At the r2SCAN level, Y2CuGa [Fm-3m] shows a density of states within about 0.2 eV of the Fermi energy of 0.617 states/eV per atom, a mean magnitude of the group velocity on the Fermi surface of 3.231 10⁵ m/s, a Voigt–Reuss–Hill shear modulus of 39.72 GPa, an E_VRH of 101.0 GPa, a second-order elastic constant C11 of 117.9 GPa and a second-order elastic constant C12 of 51.47 GPa. At the MS2 level, InZr2C MAX phase [P6_3/mmc] shows a density of states within about 0.2 eV of the Fermi energy of 0.271 states/eV per atom. According to rev-vdW-DF2, Lu2S2Se [Immm] has a computed Eg^dir of 2.175 eV. According to HLE17, PbBaSe2 [R-3m] has a computed band-gap energy of 2.4 eV. According to HSE06, RhIrCu4 [P4/mmm] has a density of states within about 0.2 eV of the Fermi energy of 0.596 states/eV per atom. According to SevenNet-l3i5 (machine-learned potential), AgB [P-3m1] has a volume per atom of 13 Å³ per atom. According to LDA, Ti2ZrO [Cmmm] has a volume per atom of 14 Å³ per atom. According to OFR2, Rh2RuTi [P4/mmm] has a density of states within about 0.2 eV of the Fermi energy of 1.067 states/eV per atom and a mean magnitude of the group velocity on the Fermi surface of 3.921 10⁵ m/s. At the PET-OMat-S (machine-learned potential) level, MgTi2LaC [P4/mmm] (remark: without LO-TO splitting) shows a top zone-centre optical mode of 469 1/cm. According to PBEsol+DMFT, GaNiPt2 [P4/mmm] (shear strain of +6.75% between the [001] and [100] directions) has a largest long-lived d-shell local moment in the paramagnetic state of 0.344 Bohr magnetons, a largest instantaneous d-shell moment m_inst of 1.042 Bohr magnetons and a quasiparticle mass enhancement of 1.748. At the PBEsol level, GaAlIn2N3As [Cm] (remark: without LO-TO splitting) shows a top zone-centre optical mode of 578 1/cm. According to HSE06, Zn2STe [R3m] has a crystallographic density Dx of 4.955 g/cm³, a mean distance to the closest neighbouring atom of 2.449 angstrom, a cell parameter a of 4.098 angstrom, a unit-cell edge length c of 40.16 angstrom and a mean bond length between the Zn site and its 4 nearest neighbours of 2.514 angstrom. According to SevenNet-l3i5 (machine-learned potential), ThMg2S4 [Cmmm] (remark: without LO-TO splitting) has a top zone-centre optical mode of 296 1/cm. According to SCAN+rVV10, ScPt2Zn [I4/mmm] (-1.5% uniaxial strain along [100]) has a density of states within about 0.2 eV of the Fermi energy of 0.278 states/eV per atom, a mean magnitude of the group velocity on the Fermi surface of 8.064 10⁵ m/s, an elastic strain energy of 1.804 meV/atom and a uniaxial stress (tension positive) of -2.309 GPa. At the r2SCAN level, InAl4NPAs3 [Cm] shows a volume per atom of 20 Å³ per atom. According to PET-OMat-S (machine-learned potential), ReO3 [P4/mmm] has an energy relative to the Pm-3m phase of -0.67 meV/atom.